Simulation summary

At the r2SCAN level, LaRh6Sb4 in P-6m2 shows a reflectance (450 nm) of 43 %, a reflectance (550 nm) of 55 %, a reflectance (633 nm) of 51 % and a reflectance (650 nm) of 51 %. At the r2SCAN level, Nb4W3Mo4 in C2/m shows a reflectance (450 nm) of 60 %, a reflectance (550 nm) of 57 %, a reflectance (633 nm) of 60 % and a reflectance (650 nm) of 61 %.